Calculated properties

When B3 beryllium selenide (temperature: 300, mass of: Be, mass: 22.2) is calculated with Boltzmann equation in r²SCAN, with Be's mass set to 22.2, the relative coherence contribution to the lattice thermal conductivity at room temperature (BTE, r2SCAN, one element's mass changed) is 0.58 %, the four-phonon contribution to the total scattering rate of heat-carrying phonons at room temperature with one element's mass modified (BTE, r2SCAN) is 6.8 %, the phonon MFP at 50% κ$_{L}$ accumulation at room temperature from the r2SCAN BTE with the atomic mass of one element modified is 161.7 nm, the lattice thermal conductivity along the a axis at room temperature from the Boltzmann transport equation in r2SCAN with the atomic mass of one element changed is 67.32 W/mK, the r2SCAN lattice thermal conductivity κ$_{lat}$ in the b direction at room temperature from the Boltzmann transport equation with one element's mass altered is 67.32 W/mK and the κ$_{ph}$ ∥ c (300 K, phonon BTE, DFT-r2SCAN, modified mass for one element) is 67.32 W/mK.
When zinc-blende magnesium selenide (#216) (temperature: 300, grain: 20, mass of: Se, mass: 32.1) is calculated with Boltzmann equation in r²SCAN, with Se's mass set to 32.1, the relative coherence contribution to the lattice thermal conductivity at room temperature (BTE, r2SCAN, one element's mass changed) is 0.76 %, the four-phonon contribution to the total scattering rate of heat-carrying phonons at room temperature with one element's mass modified (BTE, r2SCAN) is 12.8 %, the phonon MFP at 50% κ$_{L}$ accumulation at room temperature from the r2SCAN BTE with the atomic mass of one element modified is 69.1 nm, the lattice thermal conductivity along the a axis at room temperature from the Boltzmann transport equation in r2SCAN with the atomic mass of one element changed is 30.88 W/mK, the r2SCAN lattice thermal conductivity κ$_{lat}$ in the b direction at room temperature from the Boltzmann transport equation with one element's mass altered is 30.88 W/mK and the κ$_{ph}$ ∥ c (300 K, phonon BTE, DFT-r2SCAN, modified mass for one element) is 30.88 W/mK.
When In$_{11}$AuRb$_{6}$Cs$_{2}$ (#167) (temperature: 300, mass of: Au, mass: 300.0) is calculated with Boltzmann equation in r²SCAN, with Au's mass set to 300, the relative coherence contribution to the lattice thermal conductivity at room temperature (BTE, r2SCAN, one element's mass changed) is 35.90 %, the four-phonon contribution to the total scattering rate of heat-carrying phonons at room temperature with one element's mass modified (BTE, r2SCAN) is 14.1 %, the phonon MFP at 50% κ$_{L}$ accumulation at room temperature from the r2SCAN BTE with the atomic mass of one element modified is 18.5 nm, the lattice thermal conductivity along the a axis at room temperature from the Boltzmann transport equation in r2SCAN with the atomic mass of one element changed is 0.22 W/mK, the r2SCAN lattice thermal conductivity κ$_{lat}$ in the b direction at room temperature from the Boltzmann transport equation with one element's mass altered is 0.22 W/mK and the κ$_{ph}$ ∥ c (300 K, phonon BTE, DFT-r2SCAN, modified mass for one element) is 0.21 W/mK.
When Zn3BeS4 (P-43m) (temperature: 300, mass of: Be, mass: 65.4) is calculated with Boltzmann equation in r²SCAN, with Be's mass set to 65.4, the relative coherence contribution to the lattice thermal conductivity at room temperature (BTE, r2SCAN, one element's mass changed) is 0.98 %, the four-phonon contribution to the total scattering rate of heat-carrying phonons at room temperature with one element's mass modified (BTE, r2SCAN) is 11.1 %, the phonon MFP at 50% κ$_{L}$ accumulation at room temperature from the r2SCAN BTE with the atomic mass of one element modified is 238.0 nm, the lattice thermal conductivity along the a axis at room temperature from the Boltzmann transport equation in r2SCAN with the atomic mass of one element changed is 25.09 W/mK, the r2SCAN lattice thermal conductivity κ$_{lat}$ in the b direction at room temperature from the Boltzmann transport equation with one element's mass altered is 25.09 W/mK and the κ$_{ph}$ ∥ c (300 K, phonon BTE, DFT-r2SCAN, modified mass for one element) is 25.09 W/mK.
When CuAu3O6 (P1) (temperature: 300, mass of: Au, mass: 63.5) is calculated with Boltzmann equation in r²SCAN, with Au's mass set to 63.5, the relative coherence contribution to the lattice thermal conductivity at room temperature (BTE, r2SCAN, one element's mass changed) is 0.30 %, the four-phonon contribution to the total scattering rate of heat-carrying phonons at room temperature with one element's mass modified (BTE, r2SCAN) is 3.9 %, the phonon MFP at 50% κ$_{L}$ accumulation at room temperature from the r2SCAN BTE with the atomic mass of one element modified is 128.1 nm, the lattice thermal conductivity along the a axis at room temperature from the Boltzmann transport equation in r2SCAN with the atomic mass of one element changed is 17.39 W/mK, the r2SCAN lattice thermal conductivity κ$_{lat}$ in the b direction at room temperature from the Boltzmann transport equation with one element's mass altered is 34.64 W/mK and the κ$_{ph}$ ∥ c (300 K, phonon BTE, DFT-r2SCAN, modified mass for one element) is 39.20 W/mK.
We ran Boltzmann equation in r²SCAN, with Nb's mass set to 180.9 on NbBO4 (I41/amd) (temperature: 300, mass of: Nb, mass: 180.9) and found that its relative coherence contribution to the lattice thermal conductivity at room temperature (BTE, r2SCAN, one element's mass changed) is 1.09 %, its four-phonon contribution to the total scattering rate of heat-carrying phonons at room temperature with one element's mass modified (BTE, r2SCAN) is 2.6 %, its phonon MFP at 50% κ$_{L}$ accumulation at room temperature from the r2SCAN BTE with the atomic mass of one element modified is 146.9 nm, its lattice thermal conductivity along the a axis at room temperature from the Boltzmann transport equation in r2SCAN with the atomic mass of one element changed is 34.32 W/mK, its r2SCAN lattice thermal conductivity κ$_{lat}$ in the b direction at room temperature from the Boltzmann transport equation with one element's mass altered is 34.32 W/mK and its κ$_{ph}$ ∥ c (300 K, phonon BTE, DFT-r2SCAN, modified mass for one element) is 43.15 W/mK.
When Au$_{3}$AgO$_{6}$ (#1) (temperature: 300, mass of: O, mass: 64.0) is calculated with Boltzmann equation in r²SCAN, with O's mass set to 64, the relative coherence contribution to the lattice thermal conductivity at room temperature (BTE, r2SCAN, one element's mass changed) is 0.58 %, the four-phonon contribution to the total scattering rate of heat-carrying phonons at room temperature with one element's mass modified (BTE, r2SCAN) is 4.0 %, the phonon MFP at 50% κ$_{L}$ accumulation at room temperature from the r2SCAN BTE with the atomic mass of one element modified is 101.0 nm, the lattice thermal conductivity along the a axis at room temperature from the Boltzmann transport equation in r2SCAN with the atomic mass of one element changed is 15.65 W/mK, the r2SCAN lattice thermal conductivity κ$_{lat}$ in the b direction at room temperature from the Boltzmann transport equation with one element's mass altered is 16.21 W/mK and the κ$_{ph}$ ∥ c (300 K, phonon BTE, DFT-r2SCAN, modified mass for one element) is 7.55 W/mK.
When AlGe$_{2}$Si$_{2}$As (#156) (temperature: 300, mass of: Si, mass: 56.0) is calculated with Boltzmann equation in r²SCAN, with Si's mass set to 56, the relative coherence contribution to the lattice thermal conductivity at room temperature (BTE, r2SCAN, one element's mass changed) is 0.28 %, the four-phonon contribution to the total scattering rate of heat-carrying phonons at room temperature with one element's mass modified (BTE, r2SCAN) is 7.3 %, the phonon MFP at 50% κ$_{L}$ accumulation at room temperature from the r2SCAN BTE with the atomic mass of one element modified is 389.7 nm, the lattice thermal conductivity along the a axis at room temperature from the Boltzmann transport equation in r2SCAN with the atomic mass of one element changed is 64.02 W/mK, the r2SCAN lattice thermal conductivity κ$_{lat}$ in the b direction at room temperature from the Boltzmann transport equation with one element's mass altered is 64.02 W/mK and the κ$_{ph}$ ∥ c (300 K, phonon BTE, DFT-r2SCAN, modified mass for one element) is 56.05 W/mK.
We ran Boltzmann equation in r²SCAN, with Pt's mass set to 75 on Pt$_{3}$CaO$_{6}$ (#65) (temperature: 300, mass of: Pt, mass: 75.0) and found that its relative coherence contribution to the lattice thermal conductivity at room temperature (BTE, r2SCAN, one element's mass changed) is 0.55 %, its four-phonon contribution to the total scattering rate of heat-carrying phonons at room temperature with one element's mass modified (BTE, r2SCAN) is 4.5 %, its phonon MFP at 50% κ$_{L}$ accumulation at room temperature from the r2SCAN BTE with the atomic mass of one element modified is 158.7 nm, its lattice thermal conductivity along the a axis at room temperature from the Boltzmann transport equation in r2SCAN with the atomic mass of one element changed is 42.13 W/mK, its r2SCAN lattice thermal conductivity κ$_{lat}$ in the b direction at room temperature from the Boltzmann transport equation with one element's mass altered is 38.12 W/mK and its κ$_{ph}$ ∥ c (300 K, phonon BTE, DFT-r2SCAN, modified mass for one element) is 52.21 W/mK.
We ran Boltzmann equation in r²SCAN, with Si's mass set to 72.6 on BeSiP2 (I-42d) (temperature: 300, mass of: Si, mass: 72.6) and found that its relative coherence contribution to the lattice thermal conductivity at room temperature (BTE, r2SCAN, one element's mass changed) is 0.26 %, its four-phonon contribution to the total scattering rate of heat-carrying phonons at room temperature with one element's mass modified (BTE, r2SCAN) is 5.6 %, its phonon MFP at 50% κ$_{L}$ accumulation at room temperature from the r2SCAN BTE with the atomic mass of one element modified is 540.4 nm, its lattice thermal conductivity along the a axis at room temperature from the Boltzmann transport equation in r2SCAN with the atomic mass of one element changed is 84.19 W/mK, its r2SCAN lattice thermal conductivity κ$_{lat}$ in the b direction at room temperature from the Boltzmann transport equation with one element's mass altered is 84.19 W/mK and its κ$_{ph}$ ∥ c (300 K, phonon BTE, DFT-r2SCAN, modified mass for one element) is 92.19 W/mK.
We ran Boltzmann equation in r²SCAN, with Zn's mass set to 28 on Zn2SiS2 (Imm2) (temperature: 300, grain: 20, mass of: Zn, mass: 28.0) and found that its relative coherence contribution to the lattice thermal conductivity at room temperature (BTE, r2SCAN, one element's mass changed) is 2.01 %, its four-phonon contribution to the total scattering rate of heat-carrying phonons at room temperature with one element's mass modified (BTE, r2SCAN) is 8.5 %, its phonon MFP at 50% κ$_{L}$ accumulation at room temperature from the r2SCAN BTE with the atomic mass of one element modified is 143.3 nm, its lattice thermal conductivity along the a axis at room temperature from the Boltzmann transport equation in r2SCAN with the atomic mass of one element changed is 20.76 W/mK, its r2SCAN lattice thermal conductivity κ$_{lat}$ in the b direction at room temperature from the Boltzmann transport equation with one element's mass altered is 15.22 W/mK and its κ$_{ph}$ ∥ c (300 K, phonon BTE, DFT-r2SCAN, modified mass for one element) is 17.94 W/mK.
We ran Boltzmann equation in r²SCAN+rVV10, with Hg's mass set to 108 on AgHg2GaTe4 (I-42m) (temperature: 300, mass of: Hg, mass: 108.0) and found that its relative coherence contribution to the lattice thermal conductivity at room temperature (BTE, r2SCAN, one element's mass changed) is 16.41 %, its four-phonon contribution to the total scattering rate of heat-carrying phonons at room temperature with one element's mass modified (BTE, r2SCAN) is 39.1 %, its phonon MFP at 50% κ$_{L}$ accumulation at room temperature from the r2SCAN BTE with the atomic mass of one element modified is 12.6 nm, its lattice thermal conductivity along the a axis at room temperature from the Boltzmann transport equation in r2SCAN with the atomic mass of one element changed is 0.74 W/mK, its r2SCAN lattice thermal conductivity κ$_{lat}$ in the b direction at room temperature from the Boltzmann transport equation with one element's mass altered is 0.74 W/mK and its κ$_{ph}$ ∥ c (300 K, phonon BTE, DFT-r2SCAN, modified mass for one element) is 0.62 W/mK.
When Be$_{2}$SeS (#115) (temperature: 300, mass of: Be, mass: 37.2) is calculated with Boltzmann equation in r²SCAN, with Be's mass set to 37.2, the relative coherence contribution to the lattice thermal conductivity at room temperature (BTE, r2SCAN, one element's mass changed) is 0.18 %, the four-phonon contribution to the total scattering rate of heat-carrying phonons at room temperature with one element's mass modified (BTE, r2SCAN) is 5.5 %, the phonon MFP at 50% κ$_{L}$ accumulation at room temperature from the r2SCAN BTE with the atomic mass of one element modified is 134.8 nm, the lattice thermal conductivity along the a axis at room temperature from the Boltzmann transport equation in r2SCAN with the atomic mass of one element changed is 44.90 W/mK, the r2SCAN lattice thermal conductivity κ$_{lat}$ in the b direction at room temperature from the Boltzmann transport equation with one element's mass altered is 44.90 W/mK and the κ$_{ph}$ ∥ c (300 K, phonon BTE, DFT-r2SCAN, modified mass for one element) is 35.90 W/mK.
When lutetium oxyhydride (#216) (temperature: 300, grain: 20, mass of: H, mass: 19.0) is calculated with Boltzmann equation in r²SCAN, with H's mass set to 19, the relative coherence contribution to the lattice thermal conductivity at room temperature (BTE, r2SCAN, one element's mass changed) is 1.00 %, the four-phonon contribution to the total scattering rate of heat-carrying phonons at room temperature with one element's mass modified (BTE, r2SCAN) is 5.0 %, the phonon MFP at 50% κ$_{L}$ accumulation at room temperature from the r2SCAN BTE with the atomic mass of one element modified is 101.9 nm, the lattice thermal conductivity along the a axis at room temperature from the Boltzmann transport equation in r2SCAN with the atomic mass of one element changed is 16.74 W/mK, the r2SCAN lattice thermal conductivity κ$_{lat}$ in the b direction at room temperature from the Boltzmann transport equation with one element's mass altered is 16.74 W/mK and the κ$_{ph}$ ∥ c (300 K, phonon BTE, DFT-r2SCAN, modified mass for one element) is 16.74 W/mK.
We ran Boltzmann equation in r²SCAN, with Ti's mass set to 54.9 on TiGe$_{2}$O$_{6}$ (#136) (temperature: 300, grain: 20, mass of: Ti, mass: 54.9) and found that its relative coherence contribution to the lattice thermal conductivity at room temperature (BTE, r2SCAN, one element's mass changed) is 4.88 %, its four-phonon contribution to the total scattering rate of heat-carrying phonons at room temperature with one element's mass modified (BTE, r2SCAN) is 4.1 %, its phonon MFP at 50% κ$_{L}$ accumulation at room temperature from the r2SCAN BTE with the atomic mass of one element modified is 46.6 nm, its lattice thermal conductivity along the a axis at room temperature from the Boltzmann transport equation in r2SCAN with the atomic mass of one element changed is 15.95 W/mK, its r2SCAN lattice thermal conductivity κ$_{lat}$ in the b direction at room temperature from the Boltzmann transport equation with one element's mass altered is 15.95 W/mK and its κ$_{ph}$ ∥ c (300 K, phonon BTE, DFT-r2SCAN, modified mass for one element) is 20.51 W/mK.
We ran Boltzmann equation in r²SCAN+rVV10, with W's mass set to 96 on WMoS4 (P-6m2) (temperature: 300, mass of: W, mass: 96.0) and found that its relative coherence contribution to the lattice thermal conductivity at room temperature (BTE, r2SCAN, one element's mass changed) is 0.00 %, its four-phonon contribution to the total scattering rate of heat-carrying phonons at room temperature with one element's mass modified (BTE, r2SCAN) is 2.0 %, its phonon MFP at 50% κ$_{L}$ accumulation at room temperature from the r2SCAN BTE with the atomic mass of one element modified is 186.8 nm, its lattice thermal conductivity along the a axis at room temperature from the Boltzmann transport equation in r2SCAN with the atomic mass of one element changed is 117.40 W/mK, its r2SCAN lattice thermal conductivity κ$_{lat}$ in the b direction at room temperature from the Boltzmann transport equation with one element's mass altered is 117.40 W/mK and its κ$_{ph}$ ∥ c (300 K, phonon BTE, DFT-r2SCAN, modified mass for one element) is 3.42 W/mK.
When AlBN$_{2}$ (#122) (temperature: 300, grain: 20, mass of: B, mass: 27.0) is calculated with Boltzmann equation in r²SCAN, with B's mass set to 27, the relative coherence contribution to the lattice thermal conductivity at room temperature (BTE, r2SCAN, one element's mass changed) is 0.53 %, the four-phonon contribution to the total scattering rate of heat-carrying phonons at room temperature with one element's mass modified (BTE, r2SCAN) is 1.1 %, the phonon MFP at 50% κ$_{L}$ accumulation at room temperature from the r2SCAN BTE with the atomic mass of one element modified is 107.0 nm, the lattice thermal conductivity along the a axis at room temperature from the Boltzmann transport equation in r2SCAN with the atomic mass of one element changed is 90.93 W/mK, the r2SCAN lattice thermal conductivity κ$_{lat}$ in the b direction at room temperature from the Boltzmann transport equation with one element's mass altered is 90.93 W/mK and the κ$_{ph}$ ∥ c (300 K, phonon BTE, DFT-r2SCAN, modified mass for one element) is 73.69 W/mK.
When ScZn$_{2}$KO$_{4}$ (#166) (temperature: 300, mass of: K, mass: 133.0) is calculated with Boltzmann equation in r²SCAN, with K's mass set to 133, the relative coherence contribution to the lattice thermal conductivity at room temperature (BTE, r2SCAN, one element's mass changed) is 2.03 %, the four-phonon contribution to the total scattering rate of heat-carrying phonons at room temperature with one element's mass modified (BTE, r2SCAN) is 7.4 %, the phonon MFP at 50% κ$_{L}$ accumulation at room temperature from the r2SCAN BTE with the atomic mass of one element modified is 20.9 nm, the lattice thermal conductivity along the a axis at room temperature from the Boltzmann transport equation in r2SCAN with the atomic mass of one element changed is 13.04 W/mK, the r2SCAN lattice thermal conductivity κ$_{lat}$ in the b direction at room temperature from the Boltzmann transport equation with one element's mass altered is 13.04 W/mK and the κ$_{ph}$ ∥ c (300 K, phonon BTE, DFT-r2SCAN, modified mass for one element) is 5.95 W/mK.
We ran Boltzmann equation in r²SCAN, with Rb's mass set to 39.1 on Sn$_{4}$AlGaRb$_{2}$ (#9) (temperature: 300, mass of: Rb, mass: 39.1) and found that its relative coherence contribution to the lattice thermal conductivity at room temperature (BTE, r2SCAN, one element's mass changed) is 25.28 %, its four-phonon contribution to the total scattering rate of heat-carrying phonons at room temperature with one element's mass modified (BTE, r2SCAN) is 20.5 %, its phonon MFP at 50% κ$_{L}$ accumulation at room temperature from the r2SCAN BTE with the atomic mass of one element modified is 24.7 nm, its lattice thermal conductivity along the a axis at room temperature from the Boltzmann transport equation in r2SCAN with the atomic mass of one element changed is 0.72 W/mK, its r2SCAN lattice thermal conductivity κ$_{lat}$ in the b direction at room temperature from the Boltzmann transport equation with one element's mass altered is 0.67 W/mK and its κ$_{ph}$ ∥ c (300 K, phonon BTE, DFT-r2SCAN, modified mass for one element) is 0.56 W/mK.
When zircon-type tantalum borate (temperature: 300, mass of: B, mass: 28.1) is calculated with Boltzmann equation in r²SCAN, with B's mass set to 28.1, the relative coherence contribution to the lattice thermal conductivity at room temperature (BTE, r2SCAN, one element's mass changed) is 1.02 %, the four-phonon contribution to the total scattering rate of heat-carrying phonons at room temperature with one element's mass modified (BTE, r2SCAN) is 2.0 %, the phonon MFP at 50% κ$_{L}$ accumulation at room temperature from the r2SCAN BTE with the atomic mass of one element modified is 171.6 nm, the lattice thermal conductivity along the a axis at room temperature from the Boltzmann transport equation in r2SCAN with the atomic mass of one element changed is 37.52 W/mK, the r2SCAN lattice thermal conductivity κ$_{lat}$ in the b direction at room temperature from the Boltzmann transport equation with one element's mass altered is 37.52 W/mK and the κ$_{ph}$ ∥ c (300 K, phonon BTE, DFT-r2SCAN, modified mass for one element) is 44.61 W/mK.
When delta-gallium(III) oxide (temperature: 300, mass of: Ga, mass: 157.2) is calculated with Boltzmann equation in r²SCAN, with Ga's mass set to 157.2, the relative coherence contribution to the lattice thermal conductivity at room temperature (BTE, r2SCAN, one element's mass changed) is 15.00 %, the four-phonon contribution to the total scattering rate of heat-carrying phonons at room temperature with one element's mass modified (BTE, r2SCAN) is 4.0 %, the phonon MFP at 50% κ$_{L}$ accumulation at room temperature from the r2SCAN BTE with the atomic mass of one element modified is 81.5 nm, the lattice thermal conductivity along the a axis at room temperature from the Boltzmann transport equation in r2SCAN with the atomic mass of one element changed is 8.39 W/mK, the r2SCAN lattice thermal conductivity κ$_{lat}$ in the b direction at room temperature from the Boltzmann transport equation with one element's mass altered is 8.39 W/mK and the κ$_{ph}$ ∥ c (300 K, phonon BTE, DFT-r2SCAN, modified mass for one element) is 8.39 W/mK.